compound	space group	system	functional	remark	result
IrSbTi6	Pm-3	-	rMS-RPBEl	-	mean atomic volume 17 Å³ per atom
F6MoPb	R-3	-	r²SCAN	doubtful: it relaxed to a cell whose proportions differ from the given one's by over 8%	E_f -2.6 eV per atom
Ba2CaH6	Fm-3m	-	PET-OMAD-S+D3(BJ) (machine-learned potential)	-	mean atomic volume 16 Å³ per atom
Cu3In	I4/mmm	-	r²SCAN	-	minimum optical phonon frequency ω_min at the Γ point (imaginary modes negative) 109.4 1/cm
Cu3Rh4Ge2	P-3m1	-	r2SCAN+rVV10	-	density of states N(E) averaged over approximately EF ± 0.2 eV 0.671 states/eV per atom
CuMnZn6	P4/mmm	+1% biaxial strain in the (001) plane	PBEsol	doubtful: it relaxed to a cell whose proportions differ from the given one's by over 8%; without LO-TO splitting	highest Γ-point phonon frequency 229 1/cm
HfMg	P4/nmm	-	PBEsol	-	intrinsic resistivity at 300 K 19 μΩ-cm
AlS2Tl	C2/c	-	r²SCAN	-	E_f -1.0 eV per atom